Computed values

When ScAu2Zn2 (I4/mmm, No. 139) is calculated with DFT-r2SCAN, the width of hyperbolic range is 0.00 eV and the mean interband ε2 from 800 to 2500 nm is 23.
We ran DFT-r2SCAN on Sr3YIn4 (P4/mmm, No. 123) and found that its width of hyperbolic range is 0.00 eV and its mean interband ε2 from 800 to 2500 nm is 24.
When BaIrPd2In4 (R-3m, No. 166) is calculated with DFT-r2SCAN, the width of hyperbolic range is 0.00 eV and the mean interband ε2 from 800 to 2500 nm is 24.
When Y3NiAg2In3 (P-62m, No. 189) is calculated with DFT-r2SCAN, the width of hyperbolic range is 0.00 eV and the mean interband ε2 from 800 to 2500 nm is 31.
When BaSr3Zn4 (P4/mmm) is calculated with DFT-r2SCAN, the width of hyperbolic range is 0.00 eV and the mean interband ε2 from 800 to 2500 nm is 29.
When Mg5TiRh6 (Cmmm) is calculated with DFT-r2SCAN, the width of hyperbolic range is 0.00 eV and the mean interband ε2 from 800 to 2500 nm is 26.
When TaWMo (P3m1, No. 156) is calculated with DFT-r2SCAN, the width of hyperbolic range is 0.00 eV and the mean interband ε2 from 800 to 2500 nm is 38.
When La4N3F (Cmmm, No. 65) is calculated with DFT-r2SCAN, the width of hyperbolic range is 0.00 eV and the mean interband ε2 from 800 to 2500 nm is 8.1.
When BaPdIn (Pbcm) is calculated with DFT-r2SCAN, the width of hyperbolic range is 0.00 eV and the mean interband ε2 from 800 to 2500 nm is 32.
When BaSbAs (Amm2, No. 38) is calculated with r2SCAN+rVV10, the width of hyperbolic range is 0.12 eV and the mean interband ε2 from 800 to 2500 nm is 26.
When LiAu2Zn2 (C2/m, No. 12) is calculated with DFT-r2SCAN, the width of hyperbolic range is 0.00 eV and the mean interband ε2 from 800 to 2500 nm is 32.
When YGe2 (Cmmm, No. 65) is calculated with DFT-r2SCAN, the width of hyperbolic range is 0.00 eV and the mean interband ε2 from 800 to 2500 nm is 27.